{"formula": "fergusonite NbLuO₄", "xc": "r2SCAN meta-GGA", "highest zone-centre vibration of the computed cell [cm⁻¹]": 812.0}
{"formula": "GaYTe₃", "sg": "Cmc2₁, orthorhombic", "xc": "rVV10", "highest zone-centre vibration of the computed cell [cm⁻¹]": 205.8}
{"formula": "AlNaCs₂Br₆", "sg": "Fm3̄m, cubic", "xc": "r2SCAN meta-GGA", "highest zone-centre vibration of the computed cell [cm⁻¹]": 275.7}
{"formula": "Ca₂SiSe₄", "sg": "Ama2, orthorhombic", "xc": "PET-OMat-S (machine-learned potential)", "highest zone-centre vibration of the computed cell [cm⁻¹]": 417.7}
{"formula": "V4PdPt", "sg": "P2/m", "xc": "PET-OMat-S (machine-learned potential)", "highest zone-centre vibration of the computed cell [cm⁻¹]": 309.1}
{"formula": "Pb₃BaSb₂O", "sg": "I4mm, tetragonal", "xc": "DFT (PBEsol)", "highest zone-centre vibration of the computed cell [cm⁻¹]": 266.0}
{"formula": "Zn₂HgCdTeSe₃", "sg": "Cm, monoclinic", "xc": "HSE06 hybrid DFT", "highest zone-centre vibration of the computed cell [cm⁻¹]": 192.1, "energy of mixing from CdHgZn2Se4 and CdHgZn2Te4 in the P-42m structure [meV/atom]": 13.63}
{"formula": "AgBaS₂", "sg": "P4/mmm, tetragonal", "xc": "MACE-MPA-0 (machine-learned potential)", "highest zone-centre vibration of the computed cell [cm⁻¹]": 271.7}